Relaxed structures from a DFT study of a free-standing (001) film of 6 cation layers cut from polar orthorhombic (Pca21) Hf0.5Zr0.5O2; polar axis c, Hf and Zr in alternate planes, with 1 NH3 taken up on each face per 26 Å² cell, faces named by its polarization as cut

They can include metastable forms, forms that only their symmetry keeps from distorting, and reference structures, such as a clean host or a free molecule. Many lattices were held, and may come from another functional. Learned potentials proposed many of the starting structures, and made any amorphous part.

A film (6 H, 6 Hf, 2 N, 24 O and 6 Zr atoms), relaxed in r2SCAN+rVV10:
44
Lattice="5.0381 0 0 -0.0016 5.2489 0 0 0 31.8" pbc="T T F"
H 3.076 2.676 7.007
H 2.608 4.225 7.192
N 2.648 3.326 7.66
H 1.674 3.034 7.839
O 0.189 2.065 8.505
O 0.153 4.691 8.512
Zr 4.129 3.384 9.498
Hf 0.971 0.748 9.766
O 2.534 2.016 10.449
O 2.525 4.676 10.445
O 0.02 2.09 11.09
O 4.986 4.722 11.093
Hf 3.555 0.779 11.918
Zr 1.503 3.4 11.904
O 2.952 2.494 12.967
O 2.1 5.128 12.975
O 4.618 0.71 13.686
O 0.453 3.342 13.699
Zr 3.998 2.455 14.745
Hf 1.052 5.074 14.751
O 2.488 1.104 15.635
O 2.553 3.752 15.637
O 0.034 1.212 16.158
O 5.007 3.859 16.162
Zr 1.479 2.508 17.05
Hf 3.572 5.138 17.046
O 2.972 1.62 18.097
O 2.099 4.25 18.111
O 0.432 2.465 18.827
O 4.619 5.08 18.822
Zr 4.023 1.557 19.894
Hf 1.035 4.178 19.878
O 2.468 0.235 20.705
O 2.538 2.867 20.706
O 0.017 2.938 21.348
O 0.005 0.278 21.352
Hf 3.489 4.204 22.03
Zr 1.611 1.565 22.302
O 2.658 0.246 23.288
O 2.726 2.873 23.289
H 4.195 1.924 23.955
N 0.13 1.626 24.137
H 0.086 0.726 24.603
H 0.559 2.273 24.793
